Calculated properties

- amorphous In-Ga-Zn oxide (In:Ga:Zn = 5:1:6), metal atom (of those within 4 Å) whose 1s level changes most at an O vacancy (charge +2): HSE06 on r2SCAN geometries (remark: such values missed their lab check; a learned potential made the glass; some sites include a lasting rearrangement of the glass) size of the quadrupole coupling C_Q of ⁶⁷Zn (mean over 14 sites where that is Zn) 37.7 MHz, size of the quadrupole coupling C_Q of ⁶⁷Zn (lowest of 14 sites where that is Zn) 16.2 MHz, size of the quadrupole coupling C_Q of ⁶⁷Zn (highest of 14 sites where that is Zn) 58.2 MHz, scatter (1σ) of the size of the quadrupole coupling C_Q of ⁶⁷Zn (over 14 sites where that is Zn) 16.3 MHz, size of the quadrupole coupling C_Q of ⁶⁷Zn (mean over the 5 sites where it's bonded to 3 O) 54.3 MHz, size of the quadrupole coupling C_Q of ⁶⁷Zn (mean over the 8 sites where it's bonded to 4 O) 30.0 MHz
- amorphous InGaZnO4 of low density (4.75 g/cm³), metal atom (of those within 4 Å) whose 1s level changes most at an O vacancy (charge +2): r²SCAN (remark: such values missed their lab check; a learned potential made the glass; some sites include a lasting rearrangement of the glass) size of the quadrupole coupling C_Q of ⁶⁷Zn (mean over 14 sites where that is Zn) 45.3 MHz, size of the quadrupole coupling C_Q of ⁶⁷Zn (lowest of 14 sites where that is Zn) 14.7 MHz, size of the quadrupole coupling C_Q of ⁶⁷Zn (highest of 14 sites where that is Zn) 57.5 MHz, scatter (1σ) of the size of the quadrupole coupling C_Q of ⁶⁷Zn (over 14 sites where that is Zn) 13.3 MHz, size of the quadrupole coupling C_Q of ⁶⁷Zn (mean over the 10 sites where it's bonded to 3 O) 52.3 MHz, size of the quadrupole coupling C_Q of ⁶⁷Zn (mean over the 4 sites where it's bonded to 4 O) 27.9 MHz
- amorphous indium gallium zinc oxide with an atomic ratio of In:Ga:Zn = 1:4:1, metal with a share of the trapped electrons at interstitial H (charge -1; with two electrons trapped on metals): HSE06 on r2SCAN geometries (remark: such values missed their lab check; a learned potential made the glass; some sites may ionize in a larger cell; some sites include a lasting rearrangement of the glass; most sites are probably less stable than at charge +1) size of the quadrupole coupling C_Q of ⁶⁷Zn (mean over 6 sites where that is Zn) 19.0 MHz, size of the quadrupole coupling C_Q of ⁶⁷Zn (lowest of 6 sites where that is Zn) 9.3 MHz, size of the quadrupole coupling C_Q of ⁶⁷Zn (highest of 6 sites where that is Zn) 26.3 MHz, scatter (1σ) of the size of the quadrupole coupling C_Q of ⁶⁷Zn (over 6 sites where that is Zn) 7.1 MHz
- amorphous indium gallium zinc oxide with an atomic ratio of In:Ga:Zn = 2:1:2, nearest metal to an H on metal at interstitial H (charge -1): HSE06 on r2SCAN geometries (remark: such values missed their lab check; a learned potential made the glass; some sites include a lasting rearrangement of the glass; most sites probably have a lower form) size of the quadrupole coupling C_Q of ⁶⁷Zn (mean over 16 sites where that is Zn) 20.2 MHz, size of the quadrupole coupling C_Q of ⁶⁷Zn (lowest of 16 sites where that is Zn) 5.5 MHz, size of the quadrupole coupling C_Q of ⁶⁷Zn (highest of 16 sites where that is Zn) 39.5 MHz, scatter (1σ) of the size of the quadrupole coupling C_Q of ⁶⁷Zn (over 16 sites where that is Zn) 8.7 MHz, size of the quadrupole coupling C_Q of ⁶⁷Zn (mean over the 12 sites where it's bonded to 3 O and 1 H) 18.7 MHz, size of the quadrupole coupling C_Q of ⁶⁷Zn (mean over the 4 sites where it's bonded to 4 O and 1 H) 24.5 MHz
- amorphous indium gallium zinc oxide with an atomic ratio of In:Ga:Zn = 3:1:1, nearest metal to an H on metal at interstitial H (charge -1): HSE06 on r2SCAN geometries (remark: such values missed their lab check; a learned potential made the glass; some sites include a lasting rearrangement of the glass; most sites probably have a lower form) size of the quadrupole coupling C_Q of ⁶⁷Zn (mean over 11 sites where that is Zn) 16.9 MHz, size of the quadrupole coupling C_Q of ⁶⁷Zn (lowest of 11 sites where that is Zn) 9.7 MHz, size of the quadrupole coupling C_Q of ⁶⁷Zn (highest of 11 sites where that is Zn) 24.9 MHz, scatter (1σ) of the size of the quadrupole coupling C_Q of ⁶⁷Zn (over 11 sites where that is Zn) 5.1 MHz, size of the quadrupole coupling C_Q of ⁶⁷Zn (mean over the 7 sites where it's bonded to 3 O and 1 H) 16.4 MHz, size of the quadrupole coupling C_Q of ⁶⁷Zn (mean over the 4 sites where it's bonded to 4 O and 1 H) 17.8 MHz
- amorphous ternary oxide containing gallium and zinc in a mole ratio of 1 to 1, nearest metal to an H on metal at an O vacancy holding one H (charge +1): LAK on r2SCAN geometries (remark: such values missed their lab check; a learned potential made the glass; some sites include a lasting rearrangement of the glass) size of the quadrupole coupling C_Q of ⁶⁷Zn (mean over 10 sites where that is Zn) 22.2 MHz, size of the quadrupole coupling C_Q of ⁶⁷Zn (lowest of 10 sites where that is Zn) 8.2 MHz, size of the quadrupole coupling C_Q of ⁶⁷Zn (highest of 10 sites where that is Zn) 51.1 MHz, scatter (1σ) of the size of the quadrupole coupling C_Q of ⁶⁷Zn (over 10 sites where that is Zn) 11.4 MHz
- amorphous indium gallium zinc oxide with an atomic ratio of In:Ga:Zn = 1:3:2, nearest metal to an H on metal at an O vacancy holding one H (charge -1; with two electrons trapped on metals): HSE06 on r2SCAN geometries (remark: such values missed their lab check; a learned potential made the glass; some sites may ionize in a larger cell; some sites aren't minima in HSE06; some sites include a lasting rearrangement of the glass; most sites are probably less stable than at charge +1) size of the quadrupole coupling C_Q of ⁶⁷Zn (mean over 9 sites where that is Zn) 26.6 MHz, size of the quadrupole coupling C_Q of ⁶⁷Zn (lowest of 9 sites where that is Zn) 11.5 MHz, size of the quadrupole coupling C_Q of ⁶⁷Zn (highest of 9 sites where that is Zn) 40.5 MHz, scatter (1σ) of the size of the quadrupole coupling C_Q of ⁶⁷Zn (over 9 sites where that is Zn) 8.1 MHz